First-principles data

Formula, System, Method, Remark, Ir 4f7/2 core-level binding energy relative to EF (calibrated against one experimental peak) [eV], Ir 4f7/2 binding energy shift relative to the substrate peak [eV], Initial-state Ir 4f7/2 chemical shift referenced to the substrate signal [eV], Final-state (screening) contribution to the Ir 4f7/2 binding energy shift from the substrate line [eV]
bare (111)-oriented iridium surface, "surface Ir atom (bonded to 9 Ir, and to 2 C of the adsorbate; 0.2 Å above the adsorbate-free surface's top heavy atom) beside intact adsorbed (1,3-cyclohexadiene)(methylcyclopentadienyl)iridium, adsorption density 0.98 nm⁻²", r2SCAN ΔSCF on r2SCAN+rVV10 geometries, "its lab check passed, but had no case like this; partly dissociated, with a bond stretched by over 18%", 60.65, -0.16, -0.35, 0.19